DFT results

OH-terminated amorphous SiO2 (4.1 OH nm⁻²), reaction [CH2O3S]H* + RuO4 → [CH2O3S]ORuO2(OH)* at a full inhibitor layer of methanesulfonic acid (bound by MeSO3H + OH* → CH3SO3* + H2O; 3.4 per nm²), 1.45 nm² supercell, gas pressure 10 Pa by transition-state theory on rev-vdW-DF2//r2SCAN+rVV10 (remark: not checked against measurements; an unconfirmed saddle; one patch of a glass that a learned potential made; the slab has a lower form; with estimated vibrations) → log10 of the net rate per site in s⁻¹ at 150 °C, ignoring competing reactions -11.5, log10 of the net rate per site in s⁻¹ at 250 °C, ignoring competing reactions -9.3, log10 of the net rate per site in s⁻¹ at 350 °C, ignoring competing reactions -7.7